## Sc₃Co₂Zn₃ (P31m)
r²SCAN+SOC results
density of states within about 0.4 eV of the Fermi level: 0.777 states/eV per atom

## Au₄AgZn₂Al (R3̄m), neutral antisite Zn on the Ag sublattice (Zn_Ag), 32 atoms/cell
PBEsol results
density of states within about 0.4 eV of the Fermi level: 0.264 states/eV per atom

## CoCu₆Al₃ (P3m1)
HSE06 results
density of states within about 0.4 eV of the Fermi level: 0.247 states/eV per atom
spin polarisation near the Fermi level: -10.51 %
largest spin moment on one atom: 1.711 μB

## Nb₂VRh (P4₂/mmc), W on the vanadium site (W_V), 1 in every 8 substituted
r²SCAN+SOC results
density of states within about 0.4 eV of the Fermi level: 0.950 states/eV per atom

## SrCa2Ga2 (P4/mbm)
HSE06 results
remark: doubtful
density of states within about 0.4 eV of the Fermi level: 0.525 states/eV per atom

## Hf₅S₈ (R3̄m)
vdW-DF-C09 results
density of states within about 0.4 eV of the Fermi level: 0.320 states/eV per atom

## Y4AsSe3 (Pm-3m), neutral As interstitial, 32-atom cell
r2SCAN results
density of states within about 0.4 eV of the Fermi level: 0.365 states/eV per atom

## CaLaGaSi (Amm2), neutral Ca vacancy defect (Vac_Ca), 28 atoms/cell
r2SCAN results
density of states within about 0.4 eV of the Fermi level: 0.479 states/eV per atom

## inverse spinel Fe₃O₄
LDA results
density of states within about 0.4 eV of the Fermi level: 0.922 states/eV per atom
spin polarisation near the Fermi level: -81.16 %
largest spin moment on one atom: 3.225 μB
lab value: ordered moment 3.6 μB (single crystal, for Fe, 298 K, B (octahedral) site, possibly 1.2% Ti, room temperature uncertain)

## Sc₂MoGa₅ (I4mm), Y on the Sc site (Y_Sc), 1 in every 8 substituted
HSE06 results
density of states within about 0.4 eV of the Fermi level: 0.327 states/eV per atom

## Ti2Mo2S7Te (P3m1), Zr substituting for Ti (3-fold site), 1 in 8
r²SCAN+D3(BJ) results
density of states within about 0.4 eV of the Fermi level: 0.290 states/eV per atom
spin polarisation near the Fermi level: 22.02 %
net spin moment of the cell: 2.884 μB
largest spin moment on one atom: 0.539 μB

## NbMn₄In (F4̄3m), neutral In vacancy defect (Vac_In), 24 atoms/cell
WC results
density of states within about 0.4 eV of the Fermi level: 1.527 states/eV per atom
spin polarisation near the Fermi level: -11.96 %
net spin moment of the cell: 32.31 μB
largest spin moment on one atom: 2.306 μB

## Ca₂RhIr₃Sn₄ (C222), Pb on the Sn site (Pb_Sn) (site 2 of 3), 1 in every 12 substituted
PBEsol results
density of states within about 0.4 eV of the Fermi level: 0.495 states/eV per atom

## VBr₂I (Cmcm), Se on the Br site (Se_Br), 1 in every 16 substituted
r²SCAN+D3(BJ) results
remark: doubtful: the cells may differ in a second way, such as a distortion that only some of them made, so their differences needn't come from the stated change
density of states within about 0.4 eV of the Fermi level: 0.337 states/eV per atom
spin polarisation near the Fermi level: 98.30 %

## Mg7Sb (P-6m2)
HSE06 results
remark: doubtful
density of states within about 0.4 eV of the Fermi level: 0.329 states/eV per atom

## A15 Ta₃Sn, Sb on the Ta site (Sb_Ta), 1 in every 24 substituted
r2SCAN results
density of states within about 0.4 eV of the Fermi level: 0.718 states/eV per atom